Relaxed structures from a DFT study of the In vacancy at the P core of the 90° Shockley partial in InP (F-43m)

They can include metastable forms and reference structures, such as a clean host or a free molecule. Learned potentials proposed many of the starting structures, and made any amorphous part.

The defect in the dipole's cell (In287P288, net moment 1 μB), relaxed in r2SCAN:
575
Lattice="20.4103 -20.5032 0.021 22.9027 20.5032 -0.0398 0 0 16.707" pbc="T T T"
P 25.863 -10.672 0.003
In 21.093 -9.819 0.005
P 21.15 -7.258 0.01
P 28.291 -7.293 0.007
In 30.697 -6.484 0.014
In 8.944 -6.369 0.004
In 16.35 -6.384 0.004
In 23.56 -6.392 0.012
P 30.771 -3.933 0.018
P 16.507 -3.829 0.006
P 23.725 -3.83 0.017
In 18.962 -2.978 0.023
In 26.137 -2.946 0.014
P 19.401 -0.444 0.035
P 26.821 -0.44 0.001
In 1.051 0.423 0
In 8.166 0.404 0.001
In 21.834 0.433 0.042
P 22.089 2.987 0.014
P 29.489 2.972 0.005
P 36.865 2.968 0.005
In 17.389 3.894 0.004
In 24.512 3.854 0.022
P 17.444 6.435 0.004
P 24.61 6.414 0.004
P 31.894 6.425 0.008
In 19.835 7.281 -0.004
In 27.037 7.253 0.014
In 34.318 7.292 -0.016
P 12.642 9.774 -0.012
P 19.835 9.833 -0.007
P 27.053 9.821 -0.011
In 15.053 10.566 -0.007
In 22.231 10.695 -0.016
In 29.47 10.687 -0.005
P 15.026 13.099 0.006
P 22.165 13.254 -0.029
P 29.431 13.253 -0.029
P 3.488 -0.448 0.051
In 33.195 -3.209 0.183
In 14.567 0.587 0.205
In 31.977 3.859 0.175
P 33.757 -0.735 0.965
In 12.045 0.616 1.414
P 35.851 -0.667 1.777
P 12.75 -3.697 1.938
In 12.674 -6.285 2.033
In 36.514 -3.161 2.045
P 11.435 3.049 1.995
In 35.454 3.82 2.044
In 6.751 3.879 2.018
In 13.799 3.95 2.042
In 9.057 7.269 2.031
P 20.804 16.652 2.049
In 23.192 17.515 2.041
P 17.603 -17.504 2.085
In 20.011 -16.651 2.09
P 19.902 -14.096 2.091
P 27.078 -14.08 2.075
In 15.053 -13.221 2.089
In 22.306 -13.244 2.09
P 22.282 -10.688 2.092
P 29.434 -10.698 2.084
P 15.058 -10.645 2.088
In 31.842 -9.921 2.092
In 10.217 -9.755 2.106
In 17.482 -9.801 2.095
In 24.68 -9.829 2.094
P 31.825 -7.389 2.099
P 24.72 -7.277 2.097
P 10.232 -7.165 2.091
P 17.542 -7.236 2.105
In 34.244 -6.698 2.145
In 19.973 -6.389 2.104
In 27.119 -6.443 2.095
P 27.21 -3.891 2.099
P 5.2 -3.821 2.093
P 20.15 -3.83 2.117
In 29.604 -3.121 2.11
In 22.588 -2.954 2.117
In 7.628 -2.946 2.125
In 15.29 -2.934 2.071
P 23.077 -0.422 2.109
In 4.731 0.427 2.112
In 18.279 0.424 2.14
In 25.573 0.425 2.099
In 40.764 0.445 2.057
P 33.156 2.751 2.102
P 4.385 2.974 2.068
P 18.512 2.979 2.096
P 25.748 2.985 2.091
In 28.21 3.787 2.097
In 20.911 3.853 2.101
P 21.007 6.411 2.089
P 28.269 6.371 2.086
P 35.547 6.407 2.052
P 13.844 6.477 2.082
In 16.253 7.261 2.094
In 23.411 7.277 2.089
In 30.698 7.251 2.12
P 16.24 9.803 2.108
P 23.432 9.839 2.075
P 30.707 9.836 2.084
In 18.629 10.664 2.083
In 25.846 10.692 2.075
P 18.567 13.217 2.077
P 25.798 13.257 2.06
In 20.951 14.094 2.063
In 28.214 14.119 2.064
P 22.781 20.06 2.051
P 34.245 -4.197 2.218
P 30.403 -0.661 2.161
P 7.204 -0.401 2.212
P 15.883 -0.439 2.155
P 32.531 -0.494 2.826
P 12.191 -0.391 3.861
In 32.949 -2.95 3.99
In 36.904 0.44 4.02
In 39.996 -2.957 4.142
In 11.612 -2.896 4.095
P 39.439 -0.427 4.069
P 14.915 2.98 4.127
P 36.806 2.994 4.098
P 7.909 3.117 4.147
In 31.958 3.708 4.112
In 39.244 3.835 4.119
In 10.305 3.949 4.092
P 10.259 6.479 4.124
In 34.309 7.253 4.142
P 22.159 13.238 4.149
P 29.498 13.313 4.148
In 24.561 14.092 4.146
P 24.415 16.65 4.132
P 21.219 -17.517 4.175
In 23.615 -16.654 4.177
P 16.269 -14.101 4.173
P 23.503 -14.102 4.179
In 18.686 -13.245 4.178
In 25.896 -13.245 4.174
P 11.425 -10.66 4.187
P 18.683 -10.682 4.178
P 25.861 -10.693 4.18
In 28.256 -9.854 4.177
In 13.837 -9.758 4.168
In 21.097 -9.823 4.182
P 21.167 -7.263 4.185
P 28.269 -7.311 4.185
P 13.869 -7.169 4.15
In 30.676 -6.537 4.192
In 16.325 -6.362 4.188
In 23.576 -6.387 4.191
In 9.022 -6.259 4.185
P 30.683 -4.008 4.199
P 37.658 -3.894 4.184
P 16.453 -3.798 4.198
P 23.766 -3.83 4.198
P 9.047 -3.648 4.186
In 3.918 -2.997 4.174
In 18.93 -2.965 4.191
In 26.188 -2.954 4.223
P 3.513 -0.452 4.17
P 19.398 -0.434 4.248
P 26.77 -0.437 4.202
In 1.091 0.433 4.151
In 14.657 0.42 4.21
In 21.846 0.433 4.192
P 29.448 2.947 4.19
P 22.107 2.988 4.177
In 17.319 3.828 4.174
In 24.532 3.852 4.172
P 31.906 6.323 4.199
P 17.409 6.385 4.184
P 24.627 6.417 4.167
In 19.807 7.25 4.176
In 12.66 7.285 4.171
In 27.053 7.267 4.16
P 12.638 9.818 4.175
P 19.823 9.806 4.168
P 27.081 9.843 4.157
In 15.048 10.605 4.213
In 22.219 10.678 4.163
In 29.502 10.727 4.166
In 17.364 14.054 4.165
In 29.295 0.391 4.271
In 8.241 0.608 4.325
P 15.007 13.14 4.253
In 10.96 0.619 5.815
P 35.776 -0.497 6.099
In 40.738 0.435 6.139
P 17.58 -17.51 6.246
P 15.043 -10.67 6.25
P 34.014 -3.82 6.238
In 36.386 -3.013 6.212
In 25.474 0.439 6.235
P 4.386 2.987 6.247
P 11.426 3.08 6.198
In 28.183 3.836 6.244
In 35.569 3.773 6.238
In 13.849 3.867 6.242
P 13.836 6.415 6.247
P 35.523 6.36 6.232
In 9.066 7.281 6.225
P 23.433 9.827 6.248
In 25.846 10.678 6.243
P 18.571 13.205 6.243
P 25.794 13.243 6.231
In 20.949 14.1 6.231
In 28.21 14.102 6.231
P 20.798 16.66 6.203
In 23.187 17.525 6.213
P 22.788 20.073 6.186
In 19.998 -16.659 6.258
P 19.898 -14.099 6.267
P 27.084 -14.067 6.273
In 15.035 -13.247 6.256
In 22.305 -13.242 6.268
P 22.29 -10.681 6.271
P 29.45 -10.68 6.264
In 31.854 -9.872 6.283
In 10.216 -9.77 6.273
In 17.471 -9.823 6.262
In 24.689 -9.807 6.265
P 17.538 -7.259 6.259
P 31.827 -7.336 6.296
P 10.23 -7.178 6.274
P 24.752 -7.25 6.276
In 19.965 -6.405 6.267
In 27.158 -6.389 6.278
In 34.166 -6.39 6.274
In 12.672 -6.303 6.261
P 5.191 -3.841 6.255
P 20.136 -3.849 6.265
P 27.346 -3.831 6.299
P 12.744 -3.71 6.264
In 7.616 -2.963 6.259
In 22.566 -2.972 6.268
In 29.772 -2.967 6.316
In 15.262 -2.915 6.304
P 30.609 -0.5 6.341
P 7.043 -0.445 6.317
P 23.034 -0.438 6.264
In 4.632 0.435 6.268
In 18.136 0.428 6.311
P 33.127 2.872 6.339
P 18.495 2.973 6.263
P 25.732 2.994 6.258
In 20.907 3.837 6.258
In 6.756 3.893 6.271
P 21.008 6.399 6.259
P 28.251 6.402 6.255
In 16.237 7.241 6.276
In 30.69 7.235 6.262
In 23.415 7.264 6.253
P 16.242 9.787 6.292
P 30.706 9.823 6.252
In 18.631 10.654 6.255
P 15.652 -0.373 6.41
In 33.327 0.348 6.818
P 10.536 -0.463 8.096
In 37.152 0.391 8.092
P 39.588 -0.444 8.239
P 21.206 -17.523 8.344
P 16.26 -14.099 8.349
In 25.884 -13.207 8.348
In 13.838 -9.807 8.344
P 13.896 -7.231 8.324
In 16.34 -6.399 8.35
P 37.614 -3.906 8.28
P 16.499 -3.841 8.348
In 26.137 -2.959 8.347
In 11.279 -2.943 8.267
P 19.395 -0.454 8.343
P 26.631 -0.43 8.329
In 1.076 0.424 8.334
In 21.817 0.434 8.327
In 29.112 0.408 8.252
P 36.832 2.938 8.318
P 7.931 2.996 8.338
P 22.095 2.985 8.348
P 15.017 3.099 8.349
In 24.52 3.85 8.343
In 39.25 3.841 8.303
In 10.288 3.919 8.315
P 24.613 6.41 8.346
P 10.255 6.455 8.31
In 34.301 7.234 8.326
In 12.662 7.257 8.334
In 27.037 7.253 8.346
P 12.643 9.794 8.335
P 19.84 9.833 8.346
P 27.055 9.819 8.338
In 15.022 10.675 8.344
In 22.236 10.694 8.336
In 29.476 10.671 8.34
P 14.952 13.234 8.344
P 29.435 13.241 8.326
P 22.168 13.254 8.32
In 17.351 14.049 8.311
In 24.573 14.104 8.319
P 24.431 16.664 8.299
In 19.565 17.511 8.277
In 23.601 -16.661 8.355
P 23.503 -14.103 8.353
In 18.68 -13.244 8.354
P 11.414 -10.677 8.364
P 18.671 -10.681 8.356
P 25.867 -10.661 8.354
In 21.087 -9.825 8.357
In 28.269 -9.827 8.351
P 21.147 -7.264 8.361
P 28.291 -7.279 8.37
In 30.689 -6.464 8.389
In 8.946 -6.381 8.365
In 23.559 -6.397 8.359
P 30.778 -3.916 8.43
P 8.849 -3.82 8.37
P 23.724 -3.839 8.361
In 3.941 -2.982 8.35
In 18.953 -2.988 8.355
P 3.527 -0.437 8.387
In 8.16 0.435 8.428
P 29.36 2.961 8.353
In 31.831 3.749 8.41
In 17.398 3.893 8.36
P 31.881 6.338 8.368
P 17.452 6.435 8.358
In 19.844 7.281 8.35
In 33.166 -3.108 8.559
In 14.571 0.586 8.562
P 33.814 -0.652 9.282
In 12.078 0.595 9.831
P 35.901 -0.618 10.093
P 12.765 -3.723 10.288
P 17.594 -17.511 10.42
In 20.007 -16.658 10.433
P 19.897 -14.102 10.438
P 27.074 -14.062 10.423
In 15.017 -13.273 10.443
In 22.303 -13.248 10.441
P 15.032 -10.689 10.441
P 22.279 -10.691 10.443
P 29.441 -10.686 10.436
In 31.855 -9.916 10.446
In 17.459 -9.828 10.446
In 24.678 -9.827 10.446
P 10.232 -7.18 10.45
In 19.95 -6.406 10.45
In 12.676 -6.306 10.382
P 5.204 -3.819 10.447
In 36.483 -3.125 10.413
In 22.545 -2.972 10.445
In 15.301 -2.931 10.418
P 22.95 -0.43 10.441
In 25.387 0.447 10.398
In 40.744 0.437 10.351
P 4.376 2.974 10.42
P 11.436 3.034 10.377
P 18.532 2.972 10.444
P 25.709 2.993 10.444
In 35.507 3.71 10.415
In 20.929 3.843 10.448
In 6.734 3.899 10.4
In 13.8 3.942 10.41
P 35.497 6.313 10.411
P 21.019 6.402 10.439
P 28.244 6.394 10.444
P 13.847 6.472 10.436
In 9.056 7.282 10.393
In 16.25 7.275 10.433
In 23.422 7.268 10.44
P 16.233 9.823 10.423
P 23.438 9.832 10.426
P 30.705 9.817 10.433
In 18.626 10.673 10.427
In 25.849 10.688 10.427
P 18.556 13.228 10.408
P 25.8 13.254 10.411
In 20.944 14.096 10.402
In 28.216 14.121 10.415
P 20.786 16.655 10.368
In 23.178 17.515 10.377
P 22.77 20.061 10.367
In 10.215 -9.772 10.458
P 31.843 -7.386 10.452
P 17.521 -7.258 10.453
P 24.717 -7.273 10.45
In 34.222 -6.556 10.53
In 27.116 -6.425 10.453
P 27.219 -3.871 10.453
P 20.114 -3.845 10.459
In 29.611 -3.037 10.484
In 7.629 -2.925 10.492
P 29.991 -0.498 10.45
P 15.935 -0.443 10.48
In 4.74 0.428 10.481
In 18.322 0.415 10.473
In 28.162 3.826 10.457
In 30.681 7.229 10.461
P 7.196 -0.387 10.612
P 33.001 2.874 10.573
P 34.154 -4.027 10.683
In 32.295 0.415 11.04
P 12.34 -0.424 12.214
In 11.646 -2.888 12.443
P 39.496 -0.437 12.409
In 36.997 0.419 12.371
P 21.204 -17.523 12.522
In 23.602 -16.666 12.531
P 16.265 -14.109 12.526
P 23.494 -14.113 12.529
In 18.684 -13.253 12.527
In 25.886 -13.255 12.529
P 11.421 -10.677 12.54
P 18.672 -10.691 12.529
P 25.846 -10.706 12.533
In 28.243 -9.878 12.528
In 13.834 -9.768 12.522
In 21.085 -9.835 12.532
P 21.138 -7.276 12.536
P 28.243 -7.34 12.538
P 13.866 -7.18 12.505
In 30.657 -6.61 12.54
In 16.319 -6.366 12.539
In 23.543 -6.407 12.536
In 9.025 -6.237 12.536
P 30.631 -4.088 12.538
P 23.687 -3.851 12.542
P 37.675 -3.893 12.518
P 9.06 -3.626 12.545
In 3.906 -2.995 12.521
In 18.922 -2.968 12.547
In 26.092 -2.989 12.538
P 3.48 -0.453 12.513
P 26.436 -0.443 12.546
In 1.062 0.426 12.489
In 28.814 0.428 12.483
P 14.938 2.968 12.479
P 22.106 2.984 12.543
P 36.827 2.968 12.484
P 7.872 3.098 12.496
In 17.331 3.824 12.517
In 24.527 3.848 12.546
In 39.266 3.831 12.469
In 10.263 3.934 12.471
P 17.417 6.382 12.515
P 24.624 6.414 12.531
P 10.254 6.471 12.475
In 19.813 7.246 12.522
In 34.309 7.235 12.509
In 12.655 7.272 12.526
In 27.046 7.271 12.536
P 12.643 9.805 12.525
P 19.823 9.804 12.508
P 27.079 9.846 12.516
In 15.053 10.591 12.538
In 22.219 10.676 12.51
In 29.499 10.736 12.509
P 22.154 13.237 12.49
P 29.501 13.321 12.497
In 17.378 14.052 12.513
In 24.557 14.091 12.493
P 24.404 16.649 12.47
In 19.608 17.531 12.462
P 16.448 -3.801 12.552
P 19.396 -0.438 12.614
In 14.742 0.397 12.56
In 21.836 0.431 12.58
P 29.355 2.946 12.569
P 31.877 6.359 12.579
P 15.026 13.125 12.565
In 8.339 0.579 12.731
In 31.845 3.778 12.668
In 32.922 -3.139 12.765
P 32.245 -0.664 13.503
In 10.835 0.581 13.986
P 30.194 -0.66 14.367
P 36.027 -0.497 14.542
In 40.743 0.432 14.513
P 11.433 3.024 14.528
P 22.788 20.07 14.544
P 17.582 -17.514 14.605
In 19.998 -16.666 14.612
P 19.894 -14.107 14.618
P 27.071 -14.077 14.628
In 22.3 -13.256 14.62
In 15.065 -13.219 14.617
P 22.272 -10.698 14.623
P 29.442 -10.696 14.615
P 15.054 -10.648 14.607
In 31.851 -9.906 14.637
In 10.217 -9.754 14.621
In 17.481 -9.811 14.618
In 24.67 -9.838 14.62
P 31.841 -7.373 14.642
P 24.704 -7.285 14.626
P 10.232 -7.166 14.621
P 17.537 -7.249 14.615
In 27.105 -6.46 14.63
In 19.962 -6.401 14.626
In 12.675 -6.293 14.615
P 27.189 -3.908 14.633
P 5.178 -3.845 14.601
P 20.123 -3.844 14.629
P 12.75 -3.707 14.626
In 29.586 -3.157 14.619
In 22.55 -2.971 14.64
In 36.49 -3.041 14.602
In 7.592 -2.927 14.605
In 4.58 0.418 14.633
P 4.364 2.976 14.603
P 18.498 2.977 14.618
P 25.723 2.999 14.649
In 13.826 3.845 14.578
In 20.907 3.837 14.624
In 35.635 3.839 14.625
In 6.737 3.88 14.604
P 13.837 6.398 14.595
P 21.005 6.399 14.615
P 28.247 6.401 14.631
P 35.554 6.408 14.6
In 16.24 7.215 14.61
In 9.055 7.266 14.573
In 23.412 7.264 14.615
In 30.667 7.287 14.64
P 16.252 9.757 14.614
P 23.427 9.827 14.602
P 30.698 9.861 14.604
In 18.634 10.642 14.6
In 25.841 10.679 14.601
P 18.584 13.194 14.586
P 25.786 13.242 14.583
In 20.959 14.094 14.581
In 28.202 14.102 14.579
P 20.813 16.655 14.552
In 23.197 17.522 14.562
In 34.234 -6.575 14.666
P 34.197 -4.037 14.73
In 15.266 -2.914 14.664
P 6.955 -0.44 14.652
P 23.015 -0.437 14.674
In 18.16 0.429 14.689
In 25.448 0.45 14.709
In 28.174 3.83 14.664
P 15.688 -0.378 14.786
P 33.205 2.981 14.767
In 33.736 0.507 15.23
P 10.553 -0.441 16.365
In 11.266 -2.906 16.611
P 39.653 -0.451 16.65
In 37.248 0.423 16.578
In 10.286 3.897 16.614
P 21.2 -17.524 16.706
In 23.596 -16.665 16.709
P 16.282 -14.082 16.707
P 23.499 -14.107 16.711
In 18.697 -13.234 16.708
In 25.884 -13.219 16.705
P 18.68 -10.671 16.711
P 11.426 -10.629 16.714
In 13.852 -9.776 16.702
In 28.266 -9.842 16.702
P 13.904 -7.203 16.683
P 37.697 -3.94 16.656
P 8.844 -3.812 16.707
In 3.936 -2.986 16.699
In 29.38 0.414 16.679
P 7.929 2.975 16.666
P 15.009 3.098 16.693
In 39.272 3.856 16.669
P 10.248 6.436 16.654
In 12.653 7.238 16.678
In 17.386 14.015 16.673
In 24.57 14.103 16.674
P 24.425 16.662 16.657
In 19.626 17.502 16.651
